1. Y2C electride (space group R-3m), +1.5% shear strain between [11-20] and [1-100]: HISS density of states within about 0.2 eV of the Fermi level 0.373 states/eV per atom, mean Fermi velocity 1.976 10⁵ m/s, energy relative to the unstrained cell 1.097 meV/atom, shear stress 1.015 GPa
2. SrCO3 (space group Imm2): DSH theoretical band gap 8.8 eV
3. BaCaGa4O8 (space group #44), under an applied pressure of 5 GPa: HISS theoretical smallest direct gap 6.021 eV
4. ScAsO4 (space group #88): optB88-vdW electron effective mass 0.78 electron masses